Simulation summary

Sn3TeSe3 (P2_1/m, monoclinic), neutral antisite Se on the Sn sublattice (next to 4 Se and 2 Te), relative to the pure elements, supercell of 28 atoms by PET-OMAD-S (machine-learned potential) => defect formation enthalpy ΔHf 0.91 eV
In3GaTeSe3 (Pmn21), neutral Ga interstitial, 32-atom cell, from the pure elements by PET-OMat-S+D3(BJ) (machine-learned potential) => defect formation enthalpy ΔHf 0.60 eV
SnSi8C (P1, triclinic), neutral Sn self-interstitial, relative to the pure elements, supercell of 30 atoms by SOGGA (remark: doubtful: it includes the strain energy of another functional's geometry) => defect formation enthalpy ΔHf 1.53 eV
Nb3Mo9Al4 (P-4m2), neutral Mo vacancy (site 3 of 3), 32-atom cell, from the pure elements by GGA-PBEsol => defect formation enthalpy ΔHf 3.05 eV
Cd7Se5Te2 (I-4m2, tetragonal), neutral Se vacancy defect (site 3 of 3), relative to the pure elements, supercell of 28 atoms by r²SCAN => defect formation enthalpy ΔHf 2.72 eV
SrRuCuO5 (C2/c, monoclinic), neutral Sr vacancy defect, relative to the pure elements, supercell of 32 atoms by HSE (remark: doubtful: it includes the strain energy of another functional's geometry) => defect formation enthalpy ΔHf 7.86 eV
post-perovskite sodium zinc fluoride (Cmcm, orthorhombic), neutral F vacancy defect (site 2 of 2), relative to the pure elements, supercell of 30 atoms by r²SCAN+rVV10 (remark: doubtful: it includes the strain energy of another functional's geometry) => defect formation enthalpy ΔHf 5.98 eV
MgCd5ZnTe7 (R3m, rhombohedral), neutral Te vacancy defect (site 7 of 7), relative to the pure elements, supercell of 42 atoms by PET-MAD-S 1.6 (machine-learned potential) => defect formation enthalpy ΔHf 2.86 eV
Y6As5Bi (C2/m), neutral H interstitial, 36-atom cell, from the pure elements by HSE (remark: doubtful: it includes the strain energy of another functional's geometry) => defect formation enthalpy ΔHf 1.09 eV
Cu4GaP10 (R3m, rhombohedral), neutral P vacancy defect (site 4 of 4), relative to the pure elements, supercell of 30 atoms by GGA-PBEsol => defect formation enthalpy ΔHf 1.38 eV
Pt5NiGeSi2 (C2, monoclinic), neutral antisite Si on the Ge sublattice, relative to the pure elements, supercell of 36 atoms by GGA-PBEsol => defect formation enthalpy ΔHf -0.88 eV
Pt4GaSn (P4/mmm, tetragonal), neutral antisite Pt on the Sn sublattice, relative to the pure elements, supercell of 24 atoms by HSE (remark: doubtful: it includes the strain energy of another functional's geometry) => defect formation enthalpy ΔHf 2.81 eV